tetragonal Si2BAs (I-42d, #122) was studied in r²SCAN, where its volumetric mass density equals 3.63 g cm⁻³, its formation energy with respect to competing phases equals 18 meV atom⁻¹ and its cohesive energy (E_coh) equals 4.68 eV per atom.